Zr3As4 [I-43d, cubic]
functional: HSE06 hybrid DFT
computed band gap: 0.00 eV